DFT results

ZrSc3Au4 (I4mm); DFT-PBEsol; cell volume per atom: 19.5 A^3/atom